trigonal LaAl2LuO6 (P3m1) | r2SCAN+D3(BJ) | lowest optical phonon at the zone centre (negative if imaginary): 50.36 cm⁻¹ | mean electronic relative permittivity: 3.919 | long-wavelength refractive index (mean over directions): 1.980 | birefringence (extraordinary less ordinary index): -0.108